formula; symmetry; theory; remark; bulk modulus [GPa]; expt.
Au5Al; P-62m; EAM (force field); -; 143; -
Ta3W3Mo2; Immm; PET-OMat-S (machine-learned potential); -; 243; -
Mg3ZrTa2Zn3Sn3; P-1; PBEsol; -; 97; -
Pd4PtAg3; Pm; EAM (force field); -; 159; -
CaLaPd4Ge2; P-6m2; PBEsol; -; 79; -
TaPt2Ni; Pmmn; PBEsol; -; 278; -
VMo; Pmmn; PBEsol; -; 240; -
Sc5CuSe2S6; R3m; PET-MAD-S 1.6 (machine-learned potential); -; 71; -
Cd4HgSSe4; Imm2; Stillinger-Weber (force field); -; 55; -
SrLa2Ag6; P6/mmm; PET-OMAD-S (machine-learned potential); doubtful: it relaxed to a cell whose proportions differ from the given one's by over 8%; 51; -
VPd11; Cmmm; PBEsol; -; 210; -
Zr4Cu3AuAlGa3; R3m; MACE-MPA-0 (machine-learned potential); -; 99; -
V3Mo2Ru; Cmmm; PBEsol; -; 256; -
Ba2SrAu3In9; Fmm2; PET-OMAD-S (machine-learned potential); -; 50; -
WO3; P4/nmm; PET-OMAD-S (machine-learned potential); -; 173; WO3 (P21/c): bulk modulus 27 GPa
Ba3Al2Ge4; C2/m; PET-MAD-S 1.6+D3(BJ) (machine-learned potential); -; 47; -
ZrNbPd12Sb2; I4/mmm; PBEsol; -; 189; -
SrAu3Zn2; P6/mmm; PET-OMAD-S (machine-learned potential); -; 89; -
MnCo4Pd; P2/m; r²SCAN; -; 176; -
Cs2GeF2Cl4; I4/mmm; PET-MAD-S 1.6 (machine-learned potential); -; 12; -
V2W; P63/mmc; PBEsol; -; 249; -
Si2GeO6; C2; rigid-ion Morse (force field); -; 28; -
W2S3Te; P2/m; MACE-MPA-0+D3(BJ) (machine-learned potential); -; 69; -
TaNb3Se3S3; Pm; PBEsol; -; 93; -
RbKLiAs; P21/m; MACE-MPA-0 (machine-learned potential); -; 15; -
AgMnBr3; C2/m; MACE-MPA-0 (machine-learned potential); -; 13; -
NaInAs; P-1; SevenNet-l3i5 (machine-learned potential); -; 23; -
TaCu2Al; P4mm; PBEsol; -; 166; -
HfPdNi; I4mm; PBEsol; -; 178; -
LaNiRuGe2; I-4m2; PBEsol; -; 125; -
TiNbCN; C2/m; PBEsol; -; 303; -
ZrTaW4; P63mc; PBEsol; -; 247; -